Calculated properties

Calculations on F_O–Al_Sn in rutile SnO₂ (in the q = 0 charge state) with r²SCAN (remark: such values missed their lab check, which had only other elements) yield an initial-state Sn 3d core-level shift (CLS) in binding energy vs. pristine bulk, mean over 2 atoms 3.0 Å from the defect centre of 0.41 eV and an initial-state Sn 3d core-level shift (CLS) in binding energy vs. pristine bulk, mean over 2 atoms 3.2 Å from the defect centre of -0.03 eV.